Simulation summary

| crystal | functional | remark | E$_{th}$ (thermochemical, 0 K) [eV] |
|---|---|---|---|
| gas-phase dissociative electron attachment e⁻ + HfCp2Cl2 → HfCpCl2⁻ + Cp | ωB97M-V//ωB97X-D3(BJ) | not checked against measurements; a ground state's spin is unsure | 3.29 |